Calculated properties

| formula | symmetry | method | result |
|---|---|---|---|
| MgIn2SiO6 | R3 | PBEsol | average volume per atom 10.4 A^3/atom |
| ScHOSe | P2₁/m | MACE-MPA-0 (machine-learned potential) | E_f -1.94 eV atom⁻¹ |
| In₂GaAl₂Sb₅ | Imm2 | HSE06 | computed VBM–CBM gap 1.02 eV |
| Pt₂AgCu | P4mm | PBEsol | density of states within about 0.2 eV of the Fermi energy 0.840 states/eV per atom; average electron speed at the Fermi level 4.121 10⁵ m/s; polycrystalline shear modulus in the Voigt-Reuss-Hill approximation 68.42 GPa; modulus of elasticity (Hill average) 184.5 GPa; c11 331.2 GPa; c12 124.8 GPa |